DFT results

* ferroelectric orthorhombic hafnium oxide, F replacing O adjacent to F replacing O, charge +1, spin 1/2, on the O site with 3 Hf at a mean 2.10 Å and the O site with 3 Hf at a mean 2.10 Å, about C1 symmetry, nucleus: Hf with 7 O at 2.05 to 2.23 Å, 3.34 Å from the atom with the most spin: DD-PBE0 on HSE06 geometries (remark: hardly checked against measurements for such a metal; this charge is never the stable one; the electron may be partly the host's own; the orbital term is left out, and may be large; the isotropic part lacks core polarization) ¹⁷⁷Hf Fermi contact hyperfine interaction 35.8 MHz, dipolar ¹⁷⁷Hf hyperfine coupling constant T (A∥ = a_iso + 2T) -0.96 MHz
* HZO (HfZrO4) in #7, W replacing Hf adjacent to the O self-interstitial, polar orthorhombic phase, Hf and Zr in alternate (001) planes, charge -1, spin 1/2, about C1 symmetry, nucleus: Hf with 7 O at 2.02 to 2.35 Å, 3.66 Å from the atom with the most spin: r2SCAN on HSE06 geometries (remark: hardly checked against measurements for such a metal; the isotropic part lacks core polarization) ¹⁷⁷Hf Fermi contact hyperfine interaction 8.79 MHz, dipolar ¹⁷⁷Hf hyperfine coupling constant T (A∥ = a_iso + 2T) 0.47 MHz